Simulation summary

* HF-dosed m-HfO₂(-111), initially clean, at an uptake of 5.3 HF nm⁻², lateral cell area of 1.31 nm²: rev-vdW-DF2//r²SCAN+rVV10 (remark: a rebuilt layer, which a real surface needn't reach) change in vacuum level on surface modification, aligned to the potential in the slab interior -0.08 eV
* AlN(10-10), with one NH2 on each top Al and one H on each top N, after replacing 1.1 NH2 per nm² by F, 0.93 nm² cell: HSE06//r²SCAN+rVV10 change in vacuum level on surface modification, aligned to the potential in the slab interior 0.28 eV
* initially clean wurtzite ZnO(10-10) surface after adsorption of 3.0 HBr molecules per nm², lateral cell area of 1.34 nm²: rev-vdW-DF2//r²SCAN+rVV10 change in vacuum level on surface modification, aligned to the potential in the slab interior 0.30 eV
* free-OH-terminated a-SiO₂ with 0.7 HCl/nm² adsorbed (rearranged structure), lateral cell area of 1.45 nm²: HSE06//r²SCAN+rVV10 (remark: a rebuilt layer, which a real surface needn't reach; one patch of a glass that a learned potential made) change in vacuum level on surface modification, aligned to the potential in the slab interior 0.24 eV
* Si(100)-(2×1), with one OH and one H on each dimer, and every OH on the same side of the row, after replacing 2.5 OH per nm² by F, 1.18 nm² cell: r²SCAN+rVV10 (remark: this method missed its lab check on level shifts) change in vacuum level on surface modification, aligned to the potential in the slab interior 0.75 eV
* Si₀.₅Ge₀.₅(100)-(2×1) with one Cl per dimer atom, after substituting F for 4.9 Cl per nm², lateral cell area of 1.23 nm²: RPBE//r²SCAN+rVV10 (remark: a rebuilt layer, which a real surface needn't reach; one random arrangement of the alloy; r2SCAN+rVV10 missed its lab check on level shifts) change in vacuum level on surface modification, aligned to the potential in the slab interior -0.16 eV
* initially bare α-Al₂O₃(0001) slab carrying 2.9 adsorbed HF per nm², lateral cell area of 1.37 nm²: r²SCAN+rVV10 change in vacuum level on surface modification, aligned to the potential in the slab interior 2.22 eV
* Cl-substituted bixbyite In₂O₃(111) (initially bare, 3.4 O nm⁻² replaced, 2 Cl for each), lateral cell area of 1.78 nm²: HSE06//r²SCAN+rVV10 (remark: a rebuilt layer, which a real surface needn't reach) change in vacuum level on surface modification, aligned to the potential in the slab interior 0.80 eV